First-principles data

According to PBEsol, a lone Mo ad-atom on Rh(110) has a shortest distance to an Rh atom at the transition state of the lowest-barrier hop of 2.32 Å, a perpendicular height at the transition state for the most favourable hop, referenced to the clean surface's highest atom of 0.95 Å, a Bader charge at the transition state of the lowest-barrier hop of 0.72 e and an unsigned Hirshfeld spin moment of the adatom in the transition state for the easiest hop of 0.00 μ_B.